Calculated properties

Calculations on gaseous Mn(OH)2 (name: dihydroxomanganese) with ωB97X-D3(BJ) yield a vibrational zero-point energy of 0.657 eV, a lowest vibrational frequency in the harmonic approximation of 113 cm⁻¹ and a highest ν$_{harm}$ of 3976 cm⁻¹. With ωB97X-D3(BJ), we obtain for gaseous Sb(NH2)2 (name: diamidoantimony) a vibrational zero-point energy of 1.373 eV, a lowest vibrational frequency in the harmonic approximation of 141 cm⁻¹ and a highest ν$_{harm}$ of 3658 cm⁻¹. Calculations on gaseous IF5 (name: iodine pentafluoride) with ωB97X-D3(BJ) yield a vibrational zero-point energy of 0.321 eV, a lowest vibrational frequency in the harmonic approximation of 189 cm⁻¹ and a highest ν$_{harm}$ of 723 cm⁻¹. Calculations on gaseous Mo(PF3)2⁻ (doublet, anion of: bis(trifluorophosphine)molybdenum) with ωB97X-D3(BJ) yield a vibrational zero-point energy of 0.550 eV. Calculations on gaseous Sn(tBu)(NMe2)3 (name: (tert-butyl)tris(dimethylamido)tin) with ωB97X-D3(BJ) yield a vibrational zero-point energy of 10.028 eV. Calculations on gaseous RuClBr3⁺ (doublet, cation of: tribromochlororuthenium) with ωB97X-D3(BJ) yield a vibrational zero-point energy of 0.118 eV, a lowest vibrational frequency in the harmonic approximation of 48 cm⁻¹ and a highest ν$_{harm}$ of 488 cm⁻¹. Calculations on gaseous Lu(OH)2⁻ (singlet, anion of: dihydroxolutetium) with ωB97X-D3(BJ) yield a vibrational zero-point energy of 0.615 eV, a lowest vibrational frequency in the harmonic approximation of 88 cm⁻¹ and a highest ν$_{harm}$ of 4016 cm⁻¹. Calculations on gaseous V(NMe2)⁻ (quartet, anion of: (dimethylamido)vanadium) with ωB97X-D3(BJ) yield a vibrational zero-point energy of 2.186 eV. Calculations on gaseous Fe(dmbd)(CO)2⁻ (doublet, anion of: dicarbonyl(2,3-dimethylbutadiene)iron) with ωB97X-D3(BJ) yield a vibrational zero-point energy of 4.323 eV. Calculations on gaseous SiF3(OH)⁻ (doublet, anion of: trifluoro(hydroxy)silane) with ωB97X-D3(BJ) (remark: the ion is at best metastable) yield a vibrational zero-point energy of 0.599 eV, a lowest vibrational frequency in the harmonic approximation of 184 cm⁻¹ and a highest ν$_{harm}$ of 3904 cm⁻¹. Calculations on gaseous CdO (name: cadmium monoxide) with ωB97X-D3(BJ) (remark: the neutral has a lower form) yield a vibrational zero-point energy of 0.030 eV and a harmonic wavenumber (ω$_{e}$) of 488 cm⁻¹. With ωB97X-D3(BJ), we obtain for gaseous RuCl2(CO)2 (name: dicarbonyldichlororuthenium) a vibrational zero-point energy of 0.542 eV, a lowest vibrational frequency in the harmonic approximation of 60 cm⁻¹ and a highest ν$_{harm}$ of 2206 cm⁻¹. Calculations on gaseous Pt(PF3)⁻ (doublet, anion of: (trifluorophosphine)platinum) with ωB97X-D3(BJ) yield a vibrational zero-point energy of 0.261 eV, a lowest vibrational frequency in the harmonic approximation of 150 cm⁻¹ and a highest ν$_{harm}$ of 844 cm⁻¹. With ωB97X-D3(BJ), we obtain for gaseous GaEtCl⁻ (singlet, anion of: chloro(ethyl)gallium) a vibrational zero-point energy of 1.739 eV. With ωB97X-D3(BJ), we obtain for gaseous SnCl(OEt)⁺ (doublet, cation of: chloro(ethoxo)tin) a vibrational zero-point energy of 1.837 eV. Calculations on gaseous SeCl(NHMe)⁺ (doublet, cation of: chloro(methylamido)selenium) with ωB97X-D3(BJ) yield a vibrational zero-point energy of 1.514 eV, a lowest vibrational frequency in the harmonic approximation of 73 cm⁻¹ and a highest ν$_{harm}$ of 3566 cm⁻¹. With ωB97X-D3(BJ), we obtain for gaseous TiClBr (name: bromochlorotitanium) a vibrational zero-point energy of 0.047 eV. With ωB97X-D3(BJ), we obtain for gaseous SnBrI⁻ (doublet, anion of: bromoiodotin) a vibrational zero-point energy of 0.027 eV. With ωB97X-D3(BJ), we obtain for gaseous MoO2I⁻ (triplet, anion of: iododioxomolybdenum) a vibrational zero-point energy of 0.164 eV. Calculations on gaseous SiF(OEt)⁺ (doublet, cation of: ethoxofluorosilicon) with ωB97X-D3(BJ) yield a vibrational zero-point energy of 2.014 eV. With ωB97X-D3(BJ), we obtain for gaseous GaMe2(NSi2H6) (name: (disilylamido)dimethylgallium) a vibrational zero-point energy of 3.531 eV. Calculations on gaseous Nb(NH2)5 (name: pentaamidoniobium) with ωB97X-D3(BJ) yield a vibrational zero-point energy of 3.464 eV. With ωB97X-D3(BJ), we obtain for gaseous PdMe2 (name: dimethylpalladium) a vibrational zero-point energy of 1.949 eV. Calculations on gaseous MoCl(CO)4⁺ (singlet, cation of: tetracarbonylchloromolybdenum) with ωB97X-D3(BJ) (remark: a ground state's spin is unsure) yield a vibrational zero-point energy of 0.955 eV.